DFT results

hybrid DFT (HSE06) run on Ga₈BiAs₇ [F-43m, cubic], Bi 4f7/2 core electrons finished: binding energy from the valence band top = 154.97 eV